Within WC, tetragonal Ti₃Pd₅ (#123) (+1.2% [100] uniaxial strain) is found to have a density of electronic states g(E) within roughly 0.2 eV on either side of the Fermi level of 0.697 states/eV per atom. Within r²SCAN+rVV10, orthorhombic ScCoBC (#26) is found to have a density of electronic states g(E) within roughly 0.4 eV on either side of the Fermi level of 0.565 states/eV per atom. TlAsH4 (C2) was studied in PBEsol, where its me* equals 0.54 m₀. Within HSE06+D3, C14H18Ag2Cl4N2 (C2/m) is found to have an atomic volume of 11.5 Å³/atom. orthorhombic IrCo₂NiSi₄ (#47) was studied in PET-OMat-S (machine-learned potential), where its modulus of rigidity (Hill average) equals 35.62 GPa, its VRH-averaged elastic modulus E equals 101.0 GPa, its Voigt-Reuss-Hill Poisson ratio ν_VRH equals 0.418, its polycrystalline longitudinal sound velocity equals 5.440 km s⁻¹, its polycrystalline transverse sound velocity equals 2.038 km s⁻¹ and its ΘD (elastic) equals 303.8 K. orthorhombic Nb₄ZrB₆ (#65) was studied in MS0 (remark: doubtful: it includes the strain energy of another functional's geometry), where its formation energy from the elements equals -0.79 eV per atom. CdHg2ZnTe4 (I-4) (-0.8% biaxial strain in the (001) plane) was studied in HSE06, where its calculated direct band gap equals 0.803 eV, its strain energy equals 0.710 meV atom⁻¹ and its average in-plane stress (σxx + σyy)/2 (tensile > 0) equals -0.386 GPa. Within SevenNet-l3i5 (machine-learned potential), tetragonal BaCu₂O₂ (#141) (under uniaxial strain of +3% in the [001] direction, other dimensions fixed) is found to have a strain energy of 6.410 meV atom⁻¹ and an axial stress under uniaxial loading (tensile positive) of 3.816 GPa. Within MACE-MPA-0 (machine-learned potential), WIr2 (C2/m) is found to have a modulus of rigidity (Hill average) of 163.3 GPa, a VRH-averaged elastic modulus E of 425.7 GPa, a Voigt-Reuss-Hill Poisson ratio ν_VRH of 0.303, a polycrystalline longitudinal sound velocity of 5.225 km s⁻¹, a polycrystalline transverse sound velocity of 2.777 km s⁻¹ and a ΘD (elastic) of 375.9 K. Within vdW-DF-cx, trigonal Mn₂Fe₃Tl₄ (#164) (under 12 GPa) is found to have a net magnetization of 1.49 Bohr magnetons per atom. Rb2PuO2Cl4 (C2/m) (+2.4% biaxial strain in the (001) plane) was studied in PBEsol, where its maximum first-shell bond length around plutonium equals 1.747 angstrom and its (001) out-of-plane strain equals -1.688 %. monoclinic InBiSb₂S₃Te₃ (#8) (ordered Cm structure with 100% unlike-atom pairs) was studied in rev-vdW-DF2 (remark: doubtful), where its n at 589 nm equals 4.693.